When an m-ZrO$_2$ (111) slab in vacuum (P21/c, 5 cation layers) (ε$_∥$ = -3% (biaxial), no surface passivation) is calculated with r²SCAN+rVV10 (remark: this method missed its lab check), the cation layer 1–2 spacing change vs. bulk (layer 1 at surface, avg. of both sides) is 0.6 % and the cation layer 2–3 spacing change vs. bulk (layer 1 at surface, avg. of both sides) is 0.6 %.
We ran r²SCAN+rVV10 on a freestanding Hf$_{0.5}$Zr$_{0.5}$O$_2$ membrane with (100) faces and 6 cation layers, derived from the centrosymmetric Pbcn polymorph (indices for lattice parameters 4.9, 5.7 and 5.2 Å, cation planes alternately Hf and Zr, ε$_{biaxial}$ = +1.5%, pristine surfaces) (remark: this method missed its lab check) and found that its cation layer 1–2 spacing change vs. bulk (layer 1 at surface, avg. of both sides) is -0.6 %, its cation layer 2–3 spacing change vs. bulk (layer 1 at surface, avg. of both sides) is 0.0 % and its cation layer 3–4 spacing change vs. bulk (layer 1 at surface, avg. of both sides) is -0.1 %.
When an m-HfO$_2$ (111) slab in vacuum (P21/c, 5 cation layers) (1 HF adsorbed on each surface per 49 Å² cell) is calculated with r²SCAN+rVV10 (remark: not checked against measurements), the cation layer 1–2 spacing change vs. bulk (layer 1 at surface, avg. of both sides) is 0.2 % and the cation layer 2–3 spacing change vs. bulk (layer 1 at surface, avg. of both sides) is 0.3 %.